Calculated properties

Formula, Space group, System, Method, Result
In6Si5, #167, -, HSE06, min. optical phonon freq. at Γ (imag. as negative) 47.70 cm^-1
Al4B2As3Sb3, P3m1, -, PET-OMat-S (machine-learned potential), formation energy per atom 0.16 eV per atom
RbIF6, #148, -, PBEsol, me* 2.75 mₑ
CdZn2S3, #119, +0.75% isotropic strain within the (001) plane, AM05+U, computed Eg (direct) 1.802 eV